When a (010) film of Co5NiGa6 (approximately 12 Å thick, {110} in cubic notation) is calculated with GGA-PBEsol, the near-Fermi-level density of states (DOS, window half-width ≈ 0.2 eV) is 0.559 states/eV per atom and the largest atomic spin magnetic moment is 0.000 μB.
When a sheet of W2Mo3S10 [Cm] (layer count 1) is calculated with HISS+SOC, the valence band maximum below the vacuum level is 6.30 eV.
We ran r2SCAN+D3(BJ) on P incorporated on the S sublattice (site 6 of 6) in HfTiS3Se [Cm] (1 out of 18) and found that its lattice parameter a is 13.22 Å, its unit-cell edge length b is 3.556 Å, its c is 12.31 Å, its average nearest-neighbor distance at the 3-coordinate dopant site is 2.457 Å and its change in average atomic volume is -1.155 %.
When W incorporated on the Mo sublattice (next to 4 S and 2 Se) in Mo3VS4Se4 [Imm2] (1 out of 6) is calculated with GGA-PBEsol, the near-Fermi-level density of states (DOS, window half-width ≈ 0.4 eV) is 0.303 states/eV per atom.
We ran r2SCAN+rVV10+SOC on Li8Pb3 [C2/m] and found that its calculated energy gap is 0.00 eV.
When Y6Bi3TeSe2 [C2/m] is calculated with r2SCAN+SOC, the ΔH_f is -1.47 eV atom⁻¹.
When Sc3Ag3Te2Se4 [C2/m] is calculated with PET-MAD-S 1.6+D3(BJ) (machine-learned potential), the isotropic aggregate V_S is 1.906 km/s and the Debye characteristic temperature from elastic data is 224.4 K.
We ran HSE on Zr3Nb2MoN6 [P-6m2] and found that its near-Fermi-level density of states (DOS, window half-width ≈ 0.4 eV) is 0.343 states/eV per atom.
When a neutral La vacancy (14-fold site) in La5Al2Sn [I4/mcm] (32-atom simulation cell, with respect to the elemental phases) is calculated with HSE (remark: doubtful: it includes the strain energy of another functional's geometry), the defect formation energy is 1.95 eV.
We ran r²SCAN on a neutral Ge vacancy in Ba2NiGe [R3m] (28-atom cell) and found that its average nearest-neighbor outward relaxation at the defect site is 0.370 Å and its maximum atomic displacement in the host lattice is 0.370 Å.
When Mg2In5Bi(100) [Pbam] (10.2-Å-thick slab) is calculated with GGA-PBEsol, the calculated energy gap is 0.00 eV.
We ran r²SCAN on In incorporated on the Si sublattice (site 3 of 3) in Ti3Ta3Si4 [C2] (1 out of 12) and found that its lattice parameter a is 9.487 Å, its unit-cell edge length b is 9.564 Å, its c is 3.442 Å, its average nearest-neighbor distance at the 9-coordinate dopant site is 2.710 Å and its change in average atomic volume is 2.007 %.